{"compound": "Si2H6* → 2 SiH3* on F-precovered Mo(110) (7.1 F/nm²)", "system": "A = 1.12 nm²", "method": "rev-vdW-DF2", "remark": "not checked against measurements; the layer rearranges into a higher form than its reference, and a lower one may exist; an adsorbate has partly split; an adsorbed state may be short-lived; it may split as it lands", "ΔE_rxn (species adsorbed separately) [eV]": -0.83}
{"compound": "interstitial molecular O2 in amorphous In-Ga-Zn-O with In:Ga:Zn of 3:2:1", "system": "void-adjacent site, q = 0 geometry: triplet O2, no metal bond on one O, d(O–In) = 2.39 Å for the other, E_F = E_CBM, referenced to gas-phase O2", "method": "DFT-r2SCAN", "remark": "a learned potential made the glass; not checked against measurements, and a related check on crystals missed; without dispersion; one site in one model", "energy required to form the defect in charge state 0 [eV]": 1.06, "energy required to form the defect in charge state -1 [eV]": 0.48, "energy required to form the defect in charge state -2 [eV]": 0.05}
{"compound": "wz-AlN:Mg,Ta with 16.7% Mg and 8.33% Ta as percentages of all cation sites", "system": "(0001)-oriented film at 0% biaxial strain, single Al36Mg8Ta4N48 special quasirandom structure", "method": "DFT (LDA)", "remark": "not checked against measurements", "low-frequency dielectric constant for E ⊥ c, clamped cell": 8.86, "c-axis static dielectric constant, strain-clamped": 10.90}
{"compound": "Pca2_1 Hf0.5Zr0.5O2:(Gd,Ce) with 6.25% Gd and 3.12% Ce on the cation sublattice and 1.56% charge-compensating V_O on the O sublattice", "system": "fully relaxed, single Zr15Hf14Gd2CeO63 SQS", "method": "DFT-PBEsol", "remark": "not checked against measurements", "mean optical dielectric constant": 5.35}
{"compound": "YRu2Si2", "space_group": "I4/mmm", "system": "r2SCAN structure", "method": "DFT-PBEsol", "Sharvin conductance per unit area through the (001) plane [×10¹⁵ S/m²]": 0.698, "Sharvin conductance per unit area through the (100) plane [×10¹⁵ S/m²]": 0.521, "Sharvin conductance per unit area through the (110) plane [×10¹⁵ S/m²]": 0.495, "Sharvin conductance per unit area through the (101) plane [×10¹⁵ S/m²]": 0.554, "Sharvin conductance per unit area through the (111) plane [×10¹⁵ S/m²]": 0.502}
{"compound": "lone aluminum adatom on suspended monolayer 1H-MoTe2 with one oxygen dopant replacing an Te atom of the upper face", "system": "as adsorbed, incident from above, supercell with 63 atoms in the sheet", "method": "r2SCAN+rVV10", "highest occupied level relative to vacuum on the atom side [eV]": -4.35, "lowest unoccupied molecular orbital (LUMO) energy with respect to the vacuum on the atom's side of the sheet [eV]": -3.97}
{"compound": "splitting of SiI2CH3* into CH3* and SiI2* on the silicon-terminated (021) face of ZrSi2 (c the shortest axis, b the longest)", "method": "rev-vdW-DF2", "remark": "not checked against measurements", "ΔE_rxn (species adsorbed separately) [eV]": -0.34}
{"compound": "Li atom inserted into amorphous SiOCN containing 11% H", "system": "Fermi level in the centre of the gap", "method": "HSE06 on r2SCAN geometries", "remark": "not checked against measurements; the glass is a bond-switching model", "q of the most stable charge state [e]": 1}
{"compound": "Mo_2 cluster on the clean GaN(10-10) surface", "system": "most stable configuration found, no reaction with the surface", "method": "HSE06+D3(BJ)//r2SCAN+rVV10", "remark": "the same calculation in r2SCAN+rVV10 missed its lab check", "E_b = [n E_adatom/slab − E_cluster/slab − (n − 1) E_slab]/n [eV]": 0.94, "E_detach (one atom to an isolated adatom) [eV]": 1.88, "average binding energy per atom of the supported cluster, free-atom reference (positive = bound) [eV]": 3.52}
{"compound": "centrosymmetric orthorhombic (Pbcn) HfO2 with Sc dopants on 6.25% and Ta dopants on 6.25% of the metal sites", "system": "fully relaxed, single Hf28Sc2Ta2O64 SQS", "method": "r2SCAN+rVV10", "effective coordination of Sc atoms": 5.9, "d_mean(Sc), bond length [Å]": 2.105, "effective coordination of Hf atoms": 5.8, "d_mean(Hf), bond length [Å]": 2.079, "effective coordination of Ta atoms": 5.7, "d_mean(Ta), bond length [Å]": 1.987}
{"compound": "amorphous MoO3 with an OH density of 4.1 nm⁻², as a model of native Mo oxide", "system": "reaction Hf(NMe2)4 → Hf(NMe2)3* + NMe2* (Hf(NMe2)4 = tetrakis(dimethylamido)hafnium) at a full inhibitor layer of acetic acid (bound by AcOH + OH* → C2H3O2* + H2O; 4.1 per nm²), less one molecule per cell,, supercell area of 1.46 nm²", "method": "optB88-vdW//r2SCAN+rVV10", "remark": "not checked against measurements; from a constrained structure, not a true saddle; its electronic state is in doubt; one patch of a glass that a learned potential made; the reference layer relaxed to a lower form", "surface reaction barrier starting from the adsorbed state [eV]": 0.29}
{"compound": "gaseous SiCl2(OMe)", "system": "name: dichloro(methoxo)silicon", "method": "ωB97X-D3(BJ)", "zero-point energy correction [eV]": 1.263, "lowest harmonic vibrational wavenumber [cm⁻¹]": 64, "highest harmonic frequency [cm⁻¹]": 3162}
{"compound": "reaction Ir(O)H(g) + e⁻ → IrO(g) + H⁻(g)", "method": "B2GP-PLYP-D3(BJ)//ωB97X-D3(BJ)", "remark": "not checked against measurements; a ground state's spin is unsure", "thermochemical threshold at 0 K [eV]": 2.49}
{"compound": "initially bare Si0.5Ge0.5(100), with buckled dimers (p(2×2)), after adsorbing 1.6 F per nm²", "system": "reaction F(g) → F(surface), cell area 1.23 nm²", "method": "RPBE//r2SCAN+rVV10", "remark": "r2SCAN+rVV10 missed its lab check on metals; one random arrangement of the alloy", "integral reaction energy at this coverage, averaged from zero coverage [eV]": -5.09}
{"compound": "hydroxylated α-Al2O3(0001), with 15.3 bridging OH per nm²", "system": "loss peak (mostly the O-H stretch of OH bonded to two Al; the higher in wavenumber of 2 such) in the infrared difference spectrum (after less before, reacting groups only, field normal to the surface, 20 cm-1 line width) of the step O-H* + MoF6 → O-MoF5* + HF, 1.4 nm² cell", "method": "r2SCAN+rVV10", "remark": "such values missed their lab check in r2SCAN+rVV10; the product may have lower forms", "ω_harm [cm⁻¹]": 3865}
{"compound": "vertical heterostructure of WSe2, MoSe2 and WSe2 monolayers stacked AbA BaB AbA from the bottom up", "system": "sites labeled bottom to top, uppercase for anions and lowercase for cations, strained to the same lattice parameter", "method": "rev-vdW-DF2", "remark": "not checked against measurements", "energy of the valence band top measured from the vacuum level above [eV]": -5.204, "CBM energy referenced to the top-surface vacuum level [eV]": -4.138}
{"compound": "amorphous InGaZnO4 of low density (5.53 g/cm³)", "system": "In atom (bonded to 5 O; 3.92 Å from the defect) at an O vacancy holding one H (charge -1; as H on metal; the missing O was bonded to 1 Ga and 2 Zn; nearest metals Ga at 1.8 Å, Zn at 2.1 Å, Zn at 2.6 Å, In at 2.9 Å and Ga at 3.1 Å)", "method": "HSE06 on r2SCAN geometries", "remark": "such values missed their lab check, which had only other elements; a learned potential made the glass; the structure isn't a minimum in HSE06; it may ionize in a larger cell; metals trap two of the electrons, and in HSE06 such forms are almost never as stable as charge +1; includes a lasting rearrangement of the glass", "¹¹⁵In quadrupolar coupling constant C_Q [MHz]": 169}
{"compound": "gas-phase dissociative electron attachment e⁻ + GeMe3(O2CH) → GeMe2(O2CH) + CH3⁻", "method": "ωB97M-V//ωB97X-D3(BJ)", "remark": "not checked against measurements", "thermochemical threshold at 0 K [eV]": 3.43}
{"compound": "non-crystalline In–Ga–Zn oxide with [In]:[Ga]:[Zn] = 2:1:1", "system": "O atom (bonded to 1 In, 1 Ga and 1 Zn; 3.78 Å from the defect) at an O vacancy (charge +2; the missing O was bonded to 1 In, 2 Ga and 1 Zn; nearest metals Ga at 2.1 Å, Ga at 2.2 Å, In at 2.7 Å, Ga at 3.0 Å and Zn at 3.1 Å)", "method": "DFT-r2SCAN", "remark": "such values missed their lab check; a learned potential made the glass; includes a lasting rearrangement of the glass", "electric quadrupole coupling constant C_Q of the O-17 nucleus [MHz]": 4.69, "η_Q": 0.51}
{"compound": "SiHMe3 adsorbed on Si(100)-(2×1), with one F on each dimer atom", "system": "molecularly adsorbed at 0.85 per nm²", "method": "ωB97M-V//r2SCAN+rVV10", "remark": "not checked against measurements; at best metastable, as a reacted form is lower in r2SCAN+rVV10", "adsorption energy (negative if bound) [eV]": -0.49}
{"compound": "a 4-layer stack of MoSe2 in AbA BcB CaC AcA stacking", "system": "sites lettered from the bottom, anions in capitals", "method": "r2SCAN+rVV10", "lattice constant a (taken from the isolated layer and kept fixed) [Å]": 3.302}
{"compound": "the reaction Ru(CH3)F4* → RuF4* + CH3* on Al-terminated RuAl(100)", "method": "harmonic transition-state theory on RPBE//rev-vdW-DF2", "remark": "further bonds break past the saddle", "log10 k_fwd (s⁻¹) at 200 °C": -13.0, "log10 k_fwd (s⁻¹) at 300 °C": -8.5, "log10 k_fwd (s⁻¹) at 400 °C": -5.4, "common logarithm of the rate constant of the back reaction in s⁻¹ per site, at 300 °C and unit coverages": -11.6}
{"compound": "complexation of aqueous [Si(OH)4] by C9H7NO to form [Si(C9H6NO)(OH)3] with loss of H2O", "system": "ligand, in any protonation state: 8-hydroxyquinolinate", "method": "r2SCAN-D4/SMD//B3LYP-D4 with no outer waters", "remark": "not checked against measurements, and ωB97M-V/SMD's mean absolute error on binding constants is 8.1 log units", "decadic logarithm of K_eq at 25 °C": -3.5}
{"compound": "non-crystalline In–Ga–Zn oxide with [In]:[Ga]:[Zn] = 1:3:6", "system": "O atom (bonded to 1 In, 1 Ga and 2 Zn at 1.87 to 2.22 Å), sample 4, generated by quenching, no defect introduced", "method": "DFT-r2SCAN", "remark": "such values missed their lab check; a learned potential made the glass", "electric quadrupole coupling constant C_Q of the O-17 nucleus [MHz]": 2.15, "η_Q": 0.08}